formula & system & method & remark & zero-point correction to the activation barrier (from the adsorbed state) [eV] & zero-point correction to the transition-state energy (relative to the separated reactants) [eV] & zero-point correction to the adsorption energy before reaction [eV] \\
\hline
amorphous Si$_{3}$N$_{4}$ surface terminated with 4.3 NH$_{2}$ and 4.3 NH per nm² & etch step (*N)2SiF2 + H2O(g) → (*N)SiF2(OH) + *NH (H2O breaking the Si-N back bond; once the site has reacted with 1 HF), at the silicon atom that originally has 1.59 and 1.60 Å Si-F bonds and 1.72 and 1.73 Å Si-N bonds, losing the 1.72 Å bond, 1.16 nm² per cell & r2SCAN+rVV10 & one patch of a glass that a learned potential made; one site of one small amorphous model; the surface is metastable, as it has a lower form & -0.09 & 0.00 & 0.09 \\